Simulation summary

1. Hg$_{6}$ZnCdTe$_{8}$ (space group P1): DFT-PBEsol formation energy referenced to the Pc phases of Hg$_{3}$ZnTe$_{4}$ and Hg$_{3}$CdTe$_{4}$ 0.469 meV atom⁻¹